DFT results

We ran r2SCAN+rVV10 on InBrF2 (space group #12) and found that its volume is 20.6 Å³ per atom.

We ran HSE06 on CsCoRhCl6 (space group C2) and found that its calculated least direct gap is 3.57 eV.